Computed values

With Meep, on r²SCAN, we obtain for Al3 Ir1 [P63/mmc, #194] (gap: HSE06, wavelength: 193, period: 100, width: 30, height: 150) a WGP extinction ratio at λ = 193 nm of 25.4 dB and a transmittance of the wire-grid polarizer at 193 nm of 37 %. Calculations on K2 S5 Sn2 [C2/c, #15] with Meep, on r²SCAN+rVV10 with the gap of HSE06 yield a WGP extinction ratio at λ = 193 nm of 33.2 dB and a transmittance of the wire-grid polarizer at 193 nm of 24 %. With Meep, on r²SCAN, we obtain for F1 Y3 Zr1 [Pm-3m, #221] a WGP extinction ratio at λ = 193 nm of 3.0 dB and a transmittance of the wire-grid polarizer at 193 nm of 17 %. Calculations on La3TiO [Pm-3m] with Meep, on r²SCAN yield a WGP extinction ratio at λ = 193 nm of 8.3 dB and a transmittance of the wire-grid polarizer at 193 nm of 21 %.